Calculated properties

| Formula | Symmetry | System | Functional | Isotropic ¹¹B hyperfine coupling a [MHz] | Axial ¹¹B hyperfine coupling b (A∥ = a + 2b) [MHz] | Net spin on the atom (in its Voronoi cell) [electrons] |
|---|---|---|---|---|---|---|
| h-boron nitride | P6_3/mmc | B(N)–Mg(B) center, at the measured lattice, charge +2, spin 1/2, about Cs symmetry, nucleus: B with 3 N at 1.53 to 1.62 Å, part of the defect and with the most spin | DD-PBE0 on HSE06 geometries | 172 | 30.4 | 0.462 |